With vdW-DF, we obtain for ZrSnBr6 (C2/m) a mean atomic volume of 36.7 A^3/atom.